Computed values

orthorhombic Na1 O6 Ti2 Tm1 (Pmn21, no. 31) was studied in r2SCAN+rVV10, at 0 K, by one route, where its spontaneous polarization equals 22.3 μC/cm². hexagonal Al3 C3 Sc1 (P63/mmc, no. 194) was studied in r2SCAN, at 0 K, by one route, where its spontaneous polarization equals 0.0 μC/cm². Within r2SCAN+rVV10, at 0 K, by one route, monoclinic P2 Se6 Sn2 (Pc, no. 7) is found to have a spontaneous polarization of 27.8 μC/cm². orthorhombic O3 W1 (Ima2, no. 46) was studied in r2SCAN+U, at 0 K, by one route, where its spontaneous polarization equals 58.7 μC/cm². Within r2SCAN+U, at 0 K, by one route, rhombohedral F3 Li1 Mn1 (R3c, no. 161) is found to have a spontaneous polarization of 40.2 μC/cm². tetragonal Cu1 Fe2 In1 Se4 (I-42m, no. 121) was studied in r2SCAN, at 0 K, by one route, where its spontaneous polarization equals 0.0 μC/cm². monoclinic Br2 Nb1 O1 (C2, no. 5) was studied in r2SCAN+rVV10, at 0 K, by one route, where its spontaneous polarization equals 20.5 μC/cm². Within r2SCAN, at 0 K, by one route, wurtsalt ZnZrN2 is found to have a spontaneous polarization of 63.2 μC/cm². Within r2SCAN+rVV10, at 0 K, by one route, NbO2I (Pnma) is found to have a spontaneous polarization of 0.0 μC/cm². Within r2SCAN, at 0 K, by one route, RaBa3Nb4O14 (P21) is found to have a spontaneous polarization of 40.2 μC/cm². Within r2SCAN+rVV10, at 0 K, by one route, monoclinic As2 I2 Sb2 Se5 (C2, no. 5) is found to have a spontaneous polarization of 53.6 μC/cm². Li3AlF6 (R3) was studied in r2SCAN, at 0 K, by one route, where its spontaneous polarization equals 34.3 μC/cm². K2Sn(OH)6 (R-3) was studied in r2SCAN+rVV10, at 0 K, by one route, where its spontaneous polarization equals 0.0 μC/cm². triclinic Ge1 P2 Se6 Sn1 (P1, no. 1) was studied in r2SCAN+rVV10, at 0 K, by one route, where its spontaneous polarization equals 35.7 μC/cm². rhombohedral Bi1 Cd1 O3 (R3, no. 146) was studied in vdW-DF3-opt2, at 0 K, by one route, where its spontaneous polarization equals 56.2 μC/cm². Pb2DyTaO6 (R3) was studied in PBEsol, at 0 K, by one route, where its spontaneous polarization equals 57.8 μC/cm².